Ca2MgPtO6 (P2_1/c, monoclinic), at a temperature of 300 K | r2SCAN | frequency below which heat is carried in 100 nm grains (50%): 79 cm-1 | frequency below which heat is carried in 100 nm grains (90%): 190 cm-1
TiFeRuGe (F-43m), at 600 K | r2SCAN | frequency below which heat is carried in 100 nm grains (50%): 140 cm-1 | frequency below which heat is carried in 100 nm grains (90%): 251 cm-1
NaGe2N3 (Cmc2_1, orthorhombic), at a temperature of 600 K | r2SCAN | frequency below which heat is carried in 100 nm grains (50%): 108 cm-1 | frequency below which heat is carried in 100 nm grains (90%): 265 cm-1
Sr2VO4Cl (Pbcm, orthorhombic), at a temperature of 600 K | r2SCAN | frequency below which heat is carried in 100 nm grains (50%): 62 cm-1 | frequency below which heat is carried in 100 nm grains (90%): 338 cm-1
alpha-potassium erbium double tungstate, at a temperature of 600 K | r2SCAN | frequency below which heat is carried in 100 nm grains (50%): 64 cm-1 | frequency below which heat is carried in 100 nm grains (90%): 627 cm-1
SrSnV2O8 (C2/c, monoclinic), at a temperature of 300 K | r2SCAN | frequency below which heat is carried in 100 nm grains (50%): 63 cm-1 | frequency below which heat is carried in 100 nm grains (90%): 358 cm-1
CrF4 (chromium tetrafluoride) (C2/c, monoclinic), at a temperature of 300 K | r²SCAN+U+rVV10 | frequency below which heat is carried in 100 nm grains (50%): 68 cm-1 | frequency below which heat is carried in 100 nm grains (90%): 441 cm-1
MnP4 (Cc), at 300 K | r2SCAN | frequency below which heat is carried in 100 nm grains (50%): 158 cm-1 | frequency below which heat is carried in 100 nm grains (90%): 274 cm-1